Compound & Case & Functional & Remark & Harmonic wavenumber [cm-1] & Harmonic wavenumber with D in place of H [cm-1] \\
\hline
α-cristobalite SiO2(101) with 4.9 single silanols per nm² & band of the rock of CH3 bonded to C (mixed with the skeletal bend at C bonded to three C and O; skeletal bend at Hf bonded to two Cl and three O; the 5th highest in wavenumber of 5 such; one mode per cell) at the reacting site after the step O-HfCl3* + tBuOH → O-HfCl2(OtBu)* + HCl (earlier: HfCl4 binds at O-H and loses Cl as HCl), 1.6 nm² cell & r2SCAN+rVV10 & such values missed their lab check in r2SCAN+rVV10; the product may have lower forms & 464 & 397 \\